According to r2SCAN, the neutral Cu vacancy (V$_\text{Cu}$) in PrCuSi (space group No. 194) (copper-rich environment) has a formation enthalpy of 1.2 eV.